Computed values

1. L12 Co3Ti in Pm-3m: LDA electronic DOS in a window of about ±0.2 eV centered on the Fermi energy 1.294 states/eV per atom, Fermi-surface average of v_F 2.453 10⁵ m/s, highest spin moment of any atom 0.000 μB
2. PtSi in I-4m2: PBE electronic DOS in a window of about ±0.2 eV centered on the Fermi energy 0.490 states/eV per atom
3. CoMgO3 in Pm-3m: LAK electronic DOS in a window of about ±0.2 eV centered on the Fermi energy 0.592 states/eV per atom, spin polarisation of the electronic states near the Fermi level -76.04 %, highest spin moment of any atom 2.078 μB
4. PtS8Sn2V, free-standing 2D crystal, under an in-plane biaxial strain of -0.8%: PBE electronic DOS in a window of about ±0.2 eV centered on the Fermi energy 0.261 states/eV per atom, spin polarisation of the electronic states near the Fermi level 99.83 %, highest spin moment of any atom 0.926 μB